Task: estimate the PBE result for MnFeCo2 (space group P2/m) (+3% uniaxial strain along [100], other dimensions held).
Answer: mean carrier speed at the Fermi energy 2.780 10⁵ m/s, spin polarization P close to the Fermi level -11.93 %, largest local spin magnetic moment μ_spin 2.784 μB, strain energy per atom 8.677 meV atom⁻¹ and applied uniaxial stress (σ > 0 for tension) 7.541 GPa